Simulation summary

At the DD-PBE0 on HSE06 geometries level, the nitrogen–nitrogen complex (N_{i}–N_{i}) in wurtzite AlN (charge +1, spin 1/2, about C1 symmetry, nucleus: Al with 4 N at 1.87 to 1.88 Å, 2.66 Å from the atom with the most spin) (remark: the isotropic part lacks core polarization) shows a ²⁷Al isotropic hyperfine coupling constant of 15.7 MHz and an axial part b of the aluminum-27 hyperfine interaction (A∥ = A_iso + 2b) of 1.84 MHz.